Simulation summary

Mg<sub>3</sub>Cd<sub>3</sub>S<sub>5</sub>Se (No. 156), neutral Va<sub>S</sub> (site 3 of 5), 36-atom cell; HSE06@PBE; computed maximum gap around the Fermi energy: 1.548 eV; computed E<sub>LUMO</sub> − E<sub>HOMO</sub>: 1.548 eV
TaNbO5 (Pm), neutral O vacancy (site 5 of 5), 28-atom cell; LAK (remark: doubtful: the moment doesn't fit the electron count, so bands are partly filled on this k-mesh); computed maximum gap around the Fermi energy: 2.520 eV; computed E<sub>LUMO</sub> − E<sub>HOMO</sub>: 0.000 eV